Crystal  Space group  Case  Theory  Average nearest-neighbor distance ⟨dNN⟩ [Å]  Film thickness t from the outermost nuclear positions [Å]  Minimum distance between any two atoms [Å]
In₂CS  #160  (112̄0) slab, 7.7 Å thick film  PBE  2.259  6.101  2.128